[DFT (r2SCAN)] PdCu3 (P63/mmc, hexagonal): density of states within about 0.2 eV of the Fermi level = 0.329 states/eV per atom
[DFT (LDA)] cobalt phosphosulfide (P21/c, monoclinic), (100) slab, 10.7 Å film (remark: doubtful: it includes the strain energy of another functional's geometry): surface energy = 1.02 J/m2
[DFT (LDA)] Mg5AgZn2 (Fmmm), neutral Mg vacancy (14-fold site), 32-atom cell: density of states within about 0.4 eV of the Fermi level = 0.321 states/eV per atom
[DFT (r2SCAN)] KYSiS4 (P21, monoclinic): volume = 24.8 Å³/atom
[hybrid DFT (HSE06)] MnCo2Ga8 (Cmmm), (110) surface, 6.4 Å film: net magnetic moment = 0.58 μB/atom
[hybrid DFT (HSE06)] Ta5Ru6Cu (Immm, orthorhombic), neutral Ta vacancy (V_Ta) (site 1 of 3), 24-atom cell, from the pure elements (remark: doubtful: it includes the strain energy of another functional's geometry): formation energy = 2.27 eV
[MS-PBEl] VPd12Ag3 (P4/mmm, tetragonal), neutral Ag vacancy (Vac_Ag) (site 2 of 2), 32-atom cell: density of states within about 0.4 eV of the Fermi level = 0.977 states/eV per atom
[r2SCAN+D3(BJ)+SOC] Ta3Mo (P21/m, monoclinic), (010) slab, 4.6 Å film: work function = 4.63 eV
[DFT (PBEsol)] Ge6Si9Sb (C2/m, monoclinic), far pair (remark: doubtful): interaction energy of the pair (negative for attraction) = 0.083 eV
[r2SCAN+rVV10] IrCoGe4 (P4/mmm): formation energy = -0.11 eV/atom
[HSE03] NbRh (P2/m), (001) surface, 11.3 Å film (remark: doubtful: it includes the strain energy of another functional's geometry): surface energy = 2.19 J/m2
[TM] MgTiPtPd (F-43m), neutral Pt-on-Mg antisite, 32-atom cell, from the pure elements: formation energy = 0.19 eV
[TM] SnSeTe (C2/m, monoclinic), (110) slab, 3.8 Å film (remark: doubtful: it includes the strain energy of another functional's geometry): surface energy = 0.14 J/m2
[MS1] LaPd6Sb (P4/mmm, tetragonal): density of states within about 0.4 eV of the Fermi level = 0.377 states/eV per atom
[DFT (PBEsol)] BaNiGe (Cmce, orthorhombic): lowest optical phonon at the zone centre (negative if imaginary) = 32.75 cm⁻¹
[PET-OMat-S (machine-learned potential)] La10In3Sb3 (P-62m, hexagonal), neutral In self-interstitial (In_i), 32-atom cell, from the pure elements: formation energy = -0.95 eV